{"formula": "HfPd₂NiGe₂", "sg": "P-4m2, No. 115", "xc": "MS1", "remark": "doubtful: it includes the strain energy of another functional's geometry", "formation enthalpy [eV per atom]": -0.39}
{"formula": "Hf₅Au₃", "sg": "P4/mmm, No. 123", "xc": "r²SCAN", "formation enthalpy [eV per atom]": -0.46}